Computed values

formula; symmetry; functional; ΔEf [eV atom⁻¹]
Zr2TaPbC2; P63/mmc; r²SCAN; -0.76
Bi16Ge2Si10O47(O2); P1; HSEsol; -1.96